Calculated properties

compound & symmetry & case & method & remark & formation energy per atom [eV atom⁻¹] \\
\hline
Al₃AsS₃ & Cm & - & MACE-MPA-0 (machine-learned potential) & - & -0.86 \\
Ca₂Ir₄GaSi₃ & P4̄m2 & - & DFT-r2SCAN & - & -0.92 \\
Cu₅Al₆ & Immm & - & DFT-HSE06 & - & -0.16 \\
Ta₂InSe₂S₂ & Cc & Cc order with 57% unlike pairs & DFT-PBEsol & - & -0.90 \\
Hf₄ZrS₉Te & P3m1 & - & SCAN+rVV10 & doubtful: it includes the strain energy of another functional's geometry & -1.73 \\
Rb₂ZnCdAs₂ & P4̄m2 & - & PBEsol+D3(BJ) & doubtful: it includes the strain energy of another functional's geometry & -0.37 \\
Ta2TiO6 & C2/m & C2/m order with 67% unlike pairs & DFT-r2SCAN & - & -3.07 \\
Cs₂Eu₂PAs & P4mm & - & DFT-PBEsol & - & -0.80 \\
HfPt₆Ag & Amm2 & - & mBEEF & doubtful: it includes the strain energy of another functional's geometry & -0.58 \\
AsS2 & P21 & - & PET-MAD-S 1.6 (machine-learned potential) & doubtful: it includes the strain energy of another functional's geometry & -0.12 \\
Mo₄C₃ & R3̄m & - & DFT-HSE06 & - & 0.05 \\
PtGe₄ & P3₁21 & - & DFT-HSE06 & - & -0.14 \\